r²SCAN gives AgRhS$_2$ (Fd-3m) a volume of 16.9 Å³ per atom.